DFT (LDA) gives BiCo2Nb6Sb [#6] (remark: doubtful: it includes the strain energy of another functional's geometry) a Nb3CoBi–Nb3CoSb mixing energy (P21/m endmembers as reference) of 2.357 meV/atom.